Calculated properties

r²SCAN run on CsAgCl2 [P4/nmm] finished: density = 4.09 g/cm³, energy above competing phases = -7 meV/atom, cohesive energy = 3.01 eV/atom
r²SCAN run on Rb₂Sr(TeO₃)₂ [#147] finished: highest vibration at Γ, without the longitudinal shift = 810 cm⁻¹, frequency of the strongest infrared line = 733 cm⁻¹, share of the strongest infrared line in the strength of all = 60 %, strength of the strongest infrared line = 2336 km/mol per formula unit, strength per volume of all the infrared lines = 14.35 km/mol per Å³